Benchmark for Co2Y hexaferrite (BaCoFe6O11)

Net moment: calculated: r²SCAN+U 0.368 μB/atom | experiment: 0.258 μB (saturation moment per atom, Y-type, 0 K)
Density: calculated: r²SCAN+U 5.37 g/cm³ | experiment: 5.4 g/cm³ (Y-type); 5.35 g/cm³ (Y-type hexagonal ferrite, X-ray density)